{"formula": "orthorhombic titanium rhodium silicide (Ti2Rh5Si)", "sg": "Pbam, no. 55", "case": "neutral antisite Si on the Rh sublattice (next to 6 Rh, 2 Si and 4 Ti), 32-atom supercell, referenced to the pure elements", "xc": "PBEsol", "formation enthalpy [eV]": 0.72}
{"formula": "tetragonal Mg2SiTe4", "sg": "I-42m, no. 121", "case": "neutral Mg vacancy, 56-atom supercell, referenced to the pure elements", "xc": "LAK", "remark": "doubtful: it includes the strain energy of another functional's geometry", "formation enthalpy [eV]": 3.62}
{"formula": "trigonal tantalum tungsten nitride (TaWN)", "sg": "P31m, no. 157", "case": "neutral N vacancy (site 2 of 2), 27-atom supercell, referenced to the pure elements", "xc": "PET-OMAD-S (machine-learned potential)", "formation enthalpy [eV]": 2.35}
{"formula": "orthorhombic LaInOSe2", "sg": "Aem2, no. 39", "case": "neutral La vacancy, 30-atom supercell, referenced to the pure elements", "xc": "MACE-MPA-0 (machine-learned potential)", "formation enthalpy [eV]": 10.70}